compound  space group  method  out-of-plane (c-axis) ρλ product [10⁻¹⁶ Ω m²]
Zn₂Au₂YSr  P3̄m1  r²SCAN  30.79
RuTa₂  I4/mcm  PBEsol  11.94